DFT results

| compound | symmetry | case | method | surface energy [J/m²] |
|---|---|---|---|---|
| Ta4NiB (211) surface | #125 | spin polarisation off | DFT (r2SCAN) | 2.8 |
| Co2CuGe2 (001) surface | #51 | - | DFT (r2SCAN) | 1.6 |
| Ho2AlSi2 (110) surface | #71 | - | DFT (r2SCAN) | 1.3 |
| Cu2ZnSnSe4 | I-42m | (110) surface | DFT (r2SCAN) | 0.5 |
| HgZn3O4 (310) surface | #6 | - | DFT (r2SCAN) | 0.8 |
| Ta3Rh (210) surface | #223 | - | DFT (r2SCAN) | 3.0 |
| Sr(NO3)2 | Pa-3 | (221) surface | DFT (r2SCAN) | 0.3 |
| LiRh3 (031) surface | #44 | - | DFT (r2SCAN) | 2.2 |
| HfGe (110) surface | #62 | - | DFT (PBEsol) | 1.6 |
| Y3Ge2 (310) surface | #127 | - | DFT (r2SCAN) | 1.2 |
| Hf2Au | I4/mmm | (001) surface | DFT (r2SCAN) | 1.6 |
| BaGaN (131) surface | #63 | - | DFT (r2SCAN) | 0.6 |